atomic S on the Si-terminated C49-TiSi2(021) surface (axes a < c < b, 1.2 S atoms/nm², most stable site) was studied in rev-vdW-DF2 (remark: the real surface would probably be partly covered by its own adatoms), where its lowest of the three vibrational frequencies of S (host atoms fixed) equals 182 cm⁻¹, its S local vibrational mode (LVM) frequency, middle of three, host frozen equals 205 cm⁻¹ and its wavenumber ν̃ of the highest of three localised sulfur vibrations in a static lattice equals 360 cm⁻¹.

Within r²SCAN+rVV10//rev-vdW-DF2, the surface reaction HCOOH* → CHOH* + O* over Ru(0001) at a chd coverage of 1.3 per nm² (1.59 nm² cell, chd: 1,3-cyclohexadiene) (remark: the same calculation in rev-vdW-DF2 missed its lab check on clean surfaces' barriers; the search may have missed a lower arrangement of the layer; any barrier to entering the layer is left out) is found to have a transition-state energy relative to the gas-phase reactant of -0.27 eV.

Within r²SCAN-D4//rev-vdW-DF2, gaseous AlC12H26NO3 in the saturated vapor over solid Al2(C11H23NO3)2(Me)2 (C11H23NO3 has SMILES COCCN(CC(C)(C)[O-])CC(C)(C)[O-]) (molecular crystal, space group P-1, 1 formula unit per primitive cell) (remark: the same calculation in rev-vdW-DF2 missed its lab check on differences between like compounds; melting and decomposition are ignored; this method overstates metal-organics' vapor pressures, on average over tenfold) is found to have a vapor mole fraction yi at P_sat = 1 Torr of 0.00049.

a vacuum-separated Hf0.5Zr0.5O2 (101) slab containing 8 cation planes and constructed from the non-centrosymmetric orthorhombic structure (space group Pca2_1) (c as the polar axis, Hf layers alternating with Zr layers, 37 Å² surface cell with 1 H⁺ bound to the negative side and 1 NH2⁻ to the positive side) was studied in r²SCAN+rVV10 (remark: not checked against measurements; the bare film is only metastable), where its reaction energy relative to the bare film per pair of charges added to the surfaces, with uptake of NH3 (negative if favorable) equals -2.740 eV.

Within r2SCAN, Mn on Y's site in cubic Y2O3 [Ia-3] (on the Y site with 6 O neighbours at a mean 2.28 Å, net spin 4 μB at charge 0 and 5 μB at charge -1) (remark: the carrier changes its orbital on the way; such barriers missed their lab check, and real ones can be far lower) is found to have a classical e⁻ capture barrier (CCD curve crossing, q_initial = 0) of 0.10 eV and a Marcus activation energy for electron capture by the defect in charge state 0 of 0.09 eV.

An In atom (bonded to 5 O; 3.53 Å from the defect) at an O vacancy holding two H (charge +2; as one H on metal and a hydroxyl; the missing O was bonded to 4 In; nearest metals In at 2.1 Å, In at 2.1 Å, In at 2.4 Å, In at 2.6 Å and In at 3.5 Å) in a-In2O3 was studied in LAK on r²SCAN geometries (remark: such values missed their lab check, which had only other elements; a learned potential made the glass), where its C_Q (e²qQ/h) of ¹¹⁵In equals 239 MHz.

Within PBEsol, the band of the antisymmetric Mo-F stretch of F bonded to Mo (the lower in wavenumber of 2 such; one mode per cell) at the reacting site after the step MoF6 → MoF5* + F* on clean Ir(111) (cell area 1.0 nm²) (remark: not checked against measurements; the product may have lower forms) is found to have an infrared intensity I⊥ (per cell, field perpendicular to the surface plane) of 0.1 km/mol.

Within transition-state theory on RPBE with PBEsol's prefactor, a chlorine adatom on zirconium (0001) (remark: the same calculation in r2SCAN+rVV10 missed its lab check on barriers; the program warned about an electronic state; the slab's magnetism may be an artefact) is found to have a single-path hopping rate in the most favorable direction at 25 °C of 5.6e+09 s⁻¹, a single-path hopping rate in the most favorable direction at 100 °C of 2e+10 s⁻¹ and a single-path hopping rate in the most favorable direction at 250 °C of 8.2e+10 s⁻¹.

CH3OH* dissociation to CH2OH* + H* on O/Mo(110) with 8.0 O atoms/nm² (surface cell area 1.12 nm²) was studied in RPBE//rev-vdW-DF2, where its energy barrier for the surface reaction from the adsorbed initial state equals 1.43 eV, its reverse reaction barrier with respect to separately adsorbed products equals 1.07 eV and its TS energy shift, covered minus clean surface, gas-referenced equals 0.60 eV.

a Si dangling bond back-bonded to three Si atoms near the SiO2/Si(001) interface (0.7 Å into the Si from interface 2, total charge +1, reaction: Si-H → bare Si + H in a nearby bond) was studied in r2SCAN (remark: one path at one site in one model; the products have a lower arrangement; the same calculation in HSE06 missed its lab check), where its Ea,rev equals 0.31 eV.

The complex formed by a B atom occupying an Al lattice site and a N monovacancy in AlN (total spin moment of 0 μB in the +3 charge state and 1 μB in the +2 charge state) was studied in HSE06, where its charge-state transition level (3+/2+) referenced to the VBM equals 1.35 eV and its charge-state transition level (3+/2+) under the CBM equals 4.24 eV.

amidine formation on Co(0001) via Me-amd(ad) + NH3(ad) → HMe-amd(ad) + NH2(ad) (HMe-amd: N,N'-dimethylacetamidine, Me-amd: N,N'-dimethylacetamidinate) was studied in harmonic transition-state theory on RPBE//rev-vdW-DF2, where its log₁₀(k1/s⁻¹), forward step, per site with θ = 1 for each adsorbed reactant, T = 200 °C equals -0.3, its log₁₀(k1/s⁻¹), forward step, per site with θ = 1 for each adsorbed reactant, T = 300 °C equals 1.7, its log₁₀(k1/s⁻¹), forward step, per site with θ = 1 for each adsorbed reactant, T = 400 °C equals 3.1 and its base-10 logarithm of the per-site reverse rate constant in s⁻¹ at 300 °C and unit coverages equals 9.2.